Computed values

Formula	Space group	Theory	Result
Tl2BaNb2O7	C2/m	r2SCAN+rVV10	hole mass (at 5° from a) 0.92 m_e; hole mass (along b) 1.2 m_e; hole mass (at 5° from the normal to the ab plane) 1.4 m_e
rubidium manganese chromium sulfide (Rb2MnCrS4)	Fddd	r2SCAN+rVV10	hole mass (along a) 1.6 m_e; hole mass (along c) 5.0 m_e; hole mass (along b) 6.7 m_e
Fe3Te2Se	Cmm2	r2SCAN+rVV10	hole mass (along b) 0.73 m_e; hole mass (along a) 1.1 m_e
MoSe4Br	P-1	r2SCAN+rVV10	hole mass (at 13° from b) 1.1 m_e; hole mass (at 13° from [10−1]) 1.7 m_e; hole mass (at 22° from [101]) 3.3 m_e
C16H13N3O5S	P-1	r2SCAN+rVV10	hole mass (at 6° from b) 31 m_e
BaTi3B4O12	C2	r2SCAN+U	hole mass (at 16° from the normal to the ab plane) 11 m_e
potassium hexabromostannate	P4/mnc	r2SCAN+rVV10	hole mass (in the ab plane) 2.8 m_e; hole mass (along c) 1.1 m_e
KNO	C2/m	r²SCAN	hole mass (along c) 1.8 m_e; hole mass (along b) 4.3 m_e; hole mass (normal to the bc plane) 8.4 m_e
C8H7Br2NO	P2_1/c	r2SCAN+rVV10	hole mass (at 17° from [101]) 1.4 m_e; hole mass (at 21° from [10−1]) 3.2 m_e; hole mass (along b) 6.2 m_e
rubidium strontium cadmium bromide (Rb3SrCd2Br9)	P-3m1	r2SCAN+rVV10	hole mass (in the ab plane) 1.7 m_e; hole mass (along c) 3.1 m_e
RbK2YCl6	R3	r2SCAN+rVV10	hole mass (in the ab plane) 29 m_e; hole mass (along c) 35 m_e
SrS3O9	P2_1	r²SCAN	hole mass (at 14° from the normal to the ab plane) 8.6 m_e; hole mass (along b) 13 m_e; hole mass (at 14° from a) 18 m_e
C16H18OS	P-1	r2SCAN+rVV10	hole mass (at 4° from the normal to the bc plane) 7.8 m_e; hole mass (at 2° from b) 15 m_e
Co2NiSiO4	Cm	r2SCAN+U	hole mass (at 7° from [101]) 1.3 m_e; hole mass (along b) 8.2 m_e; hole mass (at 9° from [10−1]) 12 m_e
BaLa2Te4	Cmcm	r2SCAN+rVV10	hole mass (along c) 0.46 m_e; hole mass (along b) 2.3 m_e; hole mass (along a) 3.1 m_e
Cu4Y8SrBa3O20	Pm	r²SCAN	hole mass (along b) 1.9 m_e; hole mass (along c) 7.3 m_e